Li$_{7}$Mn$_{2}$Sn$_{4}$O$_{14}$ (space group C2) | r²SCAN+U | largest atomic moment 4.14 μB | magnetisation 0.00 T | lead of parallel spins over the best other order -4 meV per magnetic atom